Calculated properties

tetragonal ScPt2Zn in I-4m2 | SevenNet-0 (machine-learned potential) | wavenumber of the lowest-lying optical phonon at the Brillouin zone centre (negative if imaginary) 84.28 cm-1
Ca4Cd3HgGe4 in I-42m | PET-OMat-S (machine-learned potential) | VRH shear modulus G 25.37 GPa | E_Hill 64.33 GPa | maximum zone-centre vibrational frequency of the computational cell 170.6 cm-1 | ΔE_mix vs. P4/nmm CaHgGe and P4/nmm CaCdGe -1.257 meV/atom | Poisson's ratio (Voigt–Reuss–Hill average) 0.268 | polycrystalline longitudinal sound velocity 3.783 km s⁻¹
Fe4PdNi7 in Cmmm | HSE06 hybrid DFT | electronic DOS in a window of about ±0.4 eV centered on the Fermi energy 0.294 states/eV per atom | degree of spin polarisation around E_F -30.86 % | largest single-site spin moment (m_max) 3.313 μ_B
hexagonal SrAuSi in P63/mmc, point defect Si_{Au} (q = 0), pure-element reservoirs, 24-atom supercell | PET-OMat-S (machine-learned potential) | formation energy E_f 0.3 eV
rock-salt cadmium selenide, point defect Ag_{Cd}, 1 out of 16 | r2SCAN meta-GGA | unit-cell parameter a 5.677 Å | doped-site bond distance d_avg, averaged over the 6 nearest neighbours 2.857 Å | ΔV_atom/V_atom -0.467 %
monoclinic Ta4MoVC6 in C2/m, (100) slab, film 9.3 angstroms in thickness | GGA-PBEsol (remark: doubtful) | electronic DOS in a window of about ±0.2 eV centered on the Fermi energy 0.380 states/eV per atom
orthorhombic Hf3Pd4Si4 in Immm, point defect Ge_{Si} (next to 6 Hf, 2 Pd and 1 Si), doped with 25% germanium | r2SCAN meta-GGA | electronic DOS in a window of about ±0.4 eV centered on the Fermi energy 0.291 states/eV per atom
tetragonal ZrNbGe2Sb2 in P4mm, point defect Nb_{Zr} (q = 0), pure-element reservoirs, 24-atom supercell | GGA-PBEsol | formation energy E_f 0.9 eV
tetragonal V4WIr5 in P4/mmm, (110) slab, film 7.7 angstroms in thickness | GGA-PBEsol | E_vac − E_F 4.9 eV
stannite copper cadmium germanium selenide | PET-MAD-S 1.6 (machine-learned potential) | volume 23 A^3/atom
trigonal ordered Hf0.25Zr0.75P in P3m1, point defect Vac_{Zr} (q = 0) (site 3 of 3), 32-atom simulation cell | OFR2 | electronic DOS in a window of about ±0.4 eV centered on the Fermi energy 0.361 states/eV per atom
Pt2CuZn in R-3m | GGA-PBEsol (remark: doubtful: it relaxed to a cell whose proportions differ from the given one's by over 8%) | electronic DOS in a window of about ±0.4 eV centered on the Fermi energy 0.474 states/eV per atom
trigonal HfPd2O6 in P-31m | DD-RSH-CAM | theoretical bandgap 3.3 eV
orthorhombic TeSe in P212121, (001) slab, film 16.8 angstroms in thickness | HSE06 hybrid DFT (remark: doubtful: this k-mesh is coarse for a metal) | E_vac − E_CBM 4.0 eV
cubic Cs2NpBr6 in Fm-3m | r2SCAN meta-GGA | theoretical widest DOS gap near the Fermi level E_F 1.650 eV
BaPdAs in P-6m2, (11-20) surface, 4.3 Å film | HSE06 hybrid DFT | E_vac − E_F 3.7 eV